Computed values

Within LDA, InSeF in No. 186 is found to have an E_form of -1.4 eV atom⁻¹.
Hf3PtS3Se5 in P3m1 was studied in rev-vdW-DF2 (remark: doubtful: it includes the strain energy of another functional's geometry), where its E_form equals -1.2 eV atom⁻¹.
Ag2Au4In in No. 8 was studied in PET-OMAD-S (machine-learned potential), where its E_form equals -0.1 eV atom⁻¹.
NiCu3 in No. 139 was studied in PET-OMat-S (machine-learned potential), where its E_form equals 0.0 eV atom⁻¹.
Ta4ZrRh in No. 123 was studied in AM05 (remark: doubtful: it includes the strain energy of another functional's geometry), where its E_form equals -0.1 eV atom⁻¹.
VNIF3 in No. 2 was studied in PET-MAD-S 1.6+D3(BJ) (machine-learned potential), where its E_form equals -1.9 eV atom⁻¹.
AlGeS2 in R-3m was studied in AM05, where its E_form equals -0.5 eV atom⁻¹.
Within r²SCAN+D3(BJ), InSe3 in P1 is found to have an E_form of -0.4 eV atom⁻¹.
Tl3TaS4 in No. 217 was studied in r²SCAN, where its E_form equals -0.8 eV atom⁻¹.
Within r²SCAN, Na2PtS2 in No. 71 is found to have an E_form of -1.0 eV atom⁻¹.
Within GGA-PBEsol, Ba2SrO3 in No. 71 is found to have an E_form of -2.7 eV atom⁻¹.
Within PET-OMAD-S (machine-learned potential), CdIn2Te4 in I4/m is found to have an E_form of -0.2 eV atom⁻¹.
TaAgInSn in No. 47 was studied in GGA-PBEsol, where its E_form equals 0.2 eV atom⁻¹.
ZrNi2Si2 in No. 139 was studied in MACE-MPA-0 (machine-learned potential), where its E_form equals -0.8 eV atom⁻¹.
Within vdW-DF3-opt2, CuAlBi in No. 186 is found to have an E_form of 0.1 eV atom⁻¹.
Mg2HgZn3Te6 in No. 156 was studied in GGA-PBEsol, where its E_form equals -0.5 eV atom⁻¹.
Within GGA-PBEsol, Sc2AlN3 in No. 47 is found to have an E_form of -1.7 eV atom⁻¹.
Ta4GeP3 in No. 5 was studied in GGA-PBEsol, where its E_form equals -0.8 eV atom⁻¹.
NbRu2Pt in No. 123 was studied in PET-OMat-S (machine-learned potential), where its E_form equals -0.4 eV atom⁻¹.
L11 PtPd was studied in GGA-PBEsol, where its E_form equals 0.0 eV atom⁻¹.
Ca4AgAu3P4 in No. 44 was studied in HSE, where its E_form equals -0.9 eV atom⁻¹.
Within MACE-MPA-0 (machine-learned potential), Sr2Ir2AlSi in No. 99 is found to have an E_form of -0.6 eV atom⁻¹.
MnCo3Se4 in No. 215 was studied in LDA (remark: doubtful), where its E_form equals -0.3 eV atom⁻¹.
Within LAK, Ta2W3Ru4 in No. 164 (remark: doubtful: it includes the strain energy of another functional's geometry) is found to have an E_form of 0.0 eV atom⁻¹.
Within LDA, Ra2YBiO6 in No. 12 (remark: doubtful: it includes the strain energy of another functional's geometry) is found to have an E_form of -2.8 eV atom⁻¹.
Within OFR2, LiBaBO3 in C2/m is found to have an E_form of -2.6 eV atom⁻¹.
Within rev-vdW-DF2, Be2Zn3Se5 in R3m is found to have an E_form of -0.7 eV atom⁻¹.
PdAuO2 in No. 194 was studied in GGA-PBEsol, where its E_form equals 0.1 eV atom⁻¹.
TaRh5 in No. 65 was studied in MACE-MPA-0 (machine-learned potential), where its E_form equals -0.4 eV atom⁻¹.
Cs2TaF4 in Fmmm was studied in LDA, where its E_form equals -2.5 eV atom⁻¹.
MgNi3S4 in P-43m was studied in BEEF-vdW, where its E_form equals -0.4 eV atom⁻¹.
SrCu2Sn2 in C2/m was studied in r²SCAN+SOC, where its E_form equals -0.4 eV atom⁻¹.